Simulation summary

| Crystal | Symmetry | Method | Volume per atom [Å3/atom] |
|---|---|---|---|
| BaMg2F6 | Pnma | r²SCAN | 13.7 |